First-principles data

compound & symmetry & system & theory & remark & O 1s binding energy shift with respect to the corresponding site in the pristine bulk [eV] & O 1s core-level binding energy shift relative to the average over O sites in the perfect crystal [eV] & O 1s BE shift due to initial-state effects, relative to the same lattice site in the pristine bulk [eV] & core-hole screening component of the oxygen 1s XPS chemical shift vs. the same crystallographic site in the defect-free crystal [eV] \\
\hline
InGaZnO4 & P2/m & Hf on In's site next to a vacancy of Zn, Ga and Zn ordered in rows, charge -1, on the In site with 6 O at 2.17 to 2.23 Å, atom: O with 1 Hf at 1.99 Å and 2 In at 2.10 to 2.11 Å, 2.0 Å from the defect & r2SCAN ΔSCF & such values missed their lab check & -0.90 & -1.13 & -1.02 & 0.12 \\